PBEsol+SOC gives LiRuBr4 (#82) a highest atom-resolved orbital moment m_L in absolute value of 0.283 μB.
PBEsol+U+SOC gives EuC2 (#139) a highest atom-resolved orbital moment m_L in absolute value of 0.021 μB.